LAK on r²SCAN geometries run on amorphous mixed oxide of indium, gallium and zinc in the atomic proportions 2:2:1, O atom (bonded to 4 In at 2.10 to 2.18 Å), melt-quench model no. 5, without defects (remark: such values missed their lab check; a learned potential made the glass) finished: C_Q(¹⁷O) = 3.31 MHz
transition-state theory on HSE06-D3(BJ)//r²SCAN+rVV10 run on amorphous SiO2 at a coverage of 4.1 OH/nm² after conversion of one O-H* site to O-Mo(NᵗBu)₂(NMe₂)* by Mo(NᵗBu)₂(NMe₂)₂ with release of HNMe₂, reaction Mo(NtBu)2(NMe2)* + H2 → MoH(NtBu)2* + HNMe2, A = 1.45 nm², P = 10 Pa (remark: not checked against measurements; one patch of a glass that a learned potential made; the slab has a lower form) finished: Arrhenius activation energy of the reaction from the adsorbed state at 250 °C = 1.23 eV, log10 k_fwd (k_fwd in s⁻¹, adsorbed reactant) at 250 °C = -1.6, log k_b (base 10, backward reaction, s⁻¹) at 250 °C = 1.5, E_a for desorption of the gaseous product (Arrhenius, 250 °C) = 0.80 eV, log10[k_des(product) (s⁻¹)] at 250 °C = 9.7, log10 of the reaction probability per surface collision at 250 °C = -14.1
ωB97M-V//ωB97X-D3(BJ) run on gaseous GeMe3(OSiH3), name: trimethyl(siloxy)germane (remark: not checked against measurements) finished: IP_vert = 9.98 eV, adiabatic ionisation potential (AIP) = 9.22 eV
r²SCAN+rVV10 run on wurtzite AlN with Hf on 12.5% of the cation sites and compensating vacancies on 4.17% of the cation sites, stress-free, one quasi-random Al40Hf6N48 cell, lowest unconstrained path found for polarization reversal in 48 formula units finished: transition-state cell volume normalised by the number of cation sites = 22.04 Å^3, (c/a)_TS = 1.578, theoretical electronic band gap (at the transition state) = 3.19 eV
RPBE run on B2 ruthenium monoaluminide, Au_{Al} (remark: not checked against measurements) finished: principal value of the isotropic elastic dipole tensor, P (positive = expansive) = 6.4 eV
optB88-vdW//rev-vdW-DF2 run on Ti(C2H5)Br3(ads) → Ti(C2H4)Br3(ads) + H(ads) on Al-terminated Al3Ti(110) (remark: the same calculation in rev-vdW-DF2 missed its lab check) finished: E_TS − E_IS, with the adsorbed reactant as initial state = 1.54 eV
r²SCAN ΔSCF on r²SCAN+rVV10 geometries run on hydroxylated alpha-phase Al2O3 (0001) with 15.3 × 10¹⁴ bridging OH groups per cm², Al atom (in C4H10AlO; bonded to O and C, and to 2 O of the surface) of the adsorbed product of the step O-H* + AlMe2(OiPr) → O-AlMe(OiPr)* + CH4, areal coverage of 0.73 per square nanometer (remark: not checked against measurements; the product may have lower forms) finished: relative Al 2p3/2 binding energy (zero at Al bonded to O and 2 C in gas-phase Me2AlOiPr) = -2.03 eV, initial-state part of the Al 2p3/2 shift (relative to Al bonded to O and 2 C in gaseous AlMe2(OiPr)) = -1.09 eV, final-state (screening) part of the Al 2p3/2 shift (relative to Al bonded to O and 2 C in gaseous AlMe2(OiPr)) = -0.94 eV
r²SCAN+rVV10 run on a-SiC:H with 42 at.% H (modeled as Si40C44H60), one Ar atom, at the bottleneck of one simulation cell, centered 0.98 Å from the nearest atom of the unperturbed glass, shortest guest–host contact Ar···H 2.23 Å (remark: not checked against measurements; the glass is a bond-switching model; the top is approximate, as no saddle converged) finished: energy barrier for permeation from the gas phase to the highest saddle point on the most favourable path through the glass = 2.52 eV, E_a for diffusion (highest transition state on the easiest route through the glass vs. the most stable site) = 2.51 eV, ZPE-corrected minus uncorrected permeation barrier = 0.03 eV
optB88-vdW//rev-vdW-DF2 run on reaction TiBr4* + Si* → TiBr3* + SiBr* on Si-terminated C49-TiSi2(021) (axes a < c < b) (remark: this method puts whole depositions too far uphill; the surface itself rearranges) finished: reaction energy with each species adsorbed separately = -1.14 eV
rev-vdW-DF2 run on single Zn-for-Mo substitution 1.2 Å deep in the Si-terminated (10-11) slab of hexagonal MoSi2, Zn displaced from the lattice site after relaxation (remark: this method missed its lab check on pure metals) finished: reaction energy ΔE for host + Zn(s) → Zn-substituted host + Mo(s) = 1.59 eV, segregation energy E_seg with respect to the same type of site at a depth of 4.6 Å (negative if this site is favoured) = -1.74 eV
r²SCAN+rVV10 with HSE06 band edges run on α-GeTe [R3m], H on Te's site (remark: spin-orbit coupling matters here, and is left out; a charge may not be stable; this method missed its lab check) finished: (+/-) transition level above the valence band = 0.08 eV, (+/-) transition level below the conduction band = 0.64 eV
r²SCAN ΔSCF on r²SCAN+rVV10 geometries run on (OH + H)/Si(100)-(2×1) (one pair per dimer, all OH on one side of the row), Zr atom (in C11H24N3Zr; bonded to 3 N and 5 C, and to O of the surface) of reacted ZrCp(NMe2)3 (turned into C11H24N3Zr (with H from the slab, on O)), areal coverage of 0.85 per square nanometer (remark: its lab check passed, but had no case like this; its calibration, in a metal, may not carry over; other products may be lower; less sure, as electrons probably drifted into a level that the hole pulls down; less sure for a transition metal in a compound) finished: Zr 3d5/2 XPS binding energy referred to the vacuum level of the surface before adsorption and calibrated to a single measured peak = 185.42 eV
rev-vdW-DF2 run on the reaction CHCHCHCHCC* → CCHCHCHCC* + H* on Cu(111) (remark: not checked against measurements) finished: reaction energy with each species adsorbed separately = 0.15 eV
scalar-relativistic Hartree-Fock run on Zr–In pair (neutral atoms, isolated), lowest-energy state found, classical scattering from the repulsive branch, as a function of c.m. collision energy (remark: not checked against measurements) finished: momentum-transfer cross section at 100 eV = 5.34 Å², momentum-transfer cross section at 300 eV = 3.28 Å², momentum-transfer cross section at 1000 eV = 1.84 Å², momentum-transfer cross section at 3000 eV = 0.984 Å²
PBEsol on r²SCAN+rVV10 geometries run on perovskite-phase BaTiO3, pseudomorphic (001) layer, equibiaxial strain -3%, crystal symmetry P4mm, pseudocubic axis convention a ≤ b (remark: not checked against measurements) finished: avg. O Born effective charge (BEC, aa component) = -3.23 e, average Z*_bb(O) = -3.23 e, mean oxygen Born dynamical charge along c = -2.57 e
LAK on r²SCAN geometries run on non-crystalline Ga-Zn oxide of metal composition Ga:Zn = 1:5, Zn atom (neighbours O at 1.87 and 1.89 Å; nearest metal Zn at 2.64 Å; 1.74 Å from the defect) with the most spin in its sphere at an O vacancy (charge +1; the missing O was bonded to 4 Zn; nearest metals Zn at 1.7 Å, Zn at 1.9 Å, Zn at 2.1 Å, Zn at 2.5 Å and Zn at 3.4 Å) (remark: a learned potential made the glass; this form is never the stable one in HSE06) finished: l = 0 component of the spin population in the atom's PAW augmentation sphere = 0.050 electrons, l = 1 projected spin population in the atom's PAW augmentation sphere = 0.063 electrons, l = 2 spin population in the atom's PAW augmentation sphere = 0.014 electrons
PBE0-D3(BJ) run on gaseous NiF finished: molecular dipole moment = 4.63 D, ε_HOMO = -6.35 eV, theoretical ε_LUMO − ε_HOMO = 3.24 eV, zero-point energy (ZPE) = 3.8 kJ mol⁻¹, S⦵(298 K) = 233 J/(mol K), calculated harmonic wavenumber of the strongest IR absorption band = 642 cm-1
rev-vdW-DF2 run on reaction Ru(EtCp)(dmpd)* → Ru(EtCp)* + dmpd* on Ru(10-15), dmpd: 2,4-dimethylpentadienyl (remark: this method puts whole depositions too far uphill) finished: reaction energy with each species adsorbed separately = -2.50 eV
HSE06 on r²SCAN geometries run on amorphous mixed oxide of indium, gallium and zinc in the atomic proportions 5:1:6, O atom (bonded to 1 In and 3 Zn; 2.81 Å from the defect) at interstitial H (charge -1; as H on metal; nearest metals Zn at 1.9 Å, In at 2.0 Å, In at 2.2 Å, Zn at 3.2 Å and Ga at 3.3 Å) (remark: such values missed their lab check; a learned potential made the glass; usually not the lowest form at this charge; the sign means little, as η is near 1) finished: C_Q(¹⁷O) = -2.14 MHz
r²SCAN-D4//ωB97X-D3(BJ) run on the gas-phase dissociative ionization e⁻ + Mo(C2H4)(CO)4 → Mo(CO)4 + C2H4⁺ + 2 e⁻ (remark: not checked against measurements) finished: thermodynamic threshold (T = 0 K) = 11.50 eV
HSE run on pseudomorphic Al0.25Ga0.75N/GaN(0001), Ga atom (bonded to 4 N at 1.95 to 1.97 Å; 4.9 Å from the defect's centre; 1.0 Å into the Al0.25Ga0.75N from the interface at the N face (000-1) of GaN) at interstitial H (charge -1; 0.3 Å into the Al0.25Ga0.75N from the interface at the N face (000-1) of GaN) in a stack (remark: one small model of the interface; the alloy is an ordered stand-in) finished: ground-state intrinsic atomic orbital (IAO) charge on the gallium atom = 0.85 e
r²SCAN run on amorphous InGaZnO4, Zn atom (bonded to 5 O; 3.53 Å from the defect) at an O vacancy holding one H (charge -1; as H on metal; the missing O was bonded to 3 In and 1 Ga; nearest metals Ga at 1.5 Å, Zn at 1.9 Å, Ga at 2.2 Å, Zn at 3.2 Å and Ga at 3.3 Å) (remark: not checked against measurements; a learned potential made the glass; metals trap two of the electrons, and in HSE06 such forms are almost never as stable as charge +1; without the cell's charged background, about 0.2 eV higher per unit of positive charge; with the core hole its sign may differ) finished: initial-state Zn 1s binding energy relative to the average for zinc in the defect-free film = -0.06 eV, initial-state chemical shift of the Zn 1s XPS binding energy from the same atom's defect-free value = 0.02 eV
r²SCAN+rVV10//rev-vdW-DF2 run on conversion of adsorbed N2H4 and adsorbed bromine into adsorbed NH2NH and adsorbed HBr on Mo(111) (remark: the same calculation in rev-vdW-DF2 missed its lab check) finished: ΔE‡ from the separately adsorbed reactants = 1.71 eV
LDA run on Hf-site co-substituted SrHfO3 perovskite (1 Y + 1 Nb, 8-f.u. cell), lowest-energy configuration found, zero stress, space group P-1, pseudocubic axes with a ≤ b ≤ c (remark: the same calculation in PBEsol on the r2SCAN+rVV10 structure missed its lab check) finished: a-axis high-frequency permittivity ε_∞ = 4.53, ε_∞ along b = 4.57, high-frequency dielectric constant along c = 4.53